Simulation summary

1. La$_{4}$Zn$_{3}$Bi$_{8}$ (space group Fmm2, orthorhombic), neutral antisite La on the Zn sublattice (La$_{Zn}$) (site 1 of 2), 30-atom host supercell: GGA-PBEsol mean radial shift ⟨Δr⟩ of the defect's first neighbours (negative if inward) 0.220 Å, maximum host-atom displacement 0.241 Å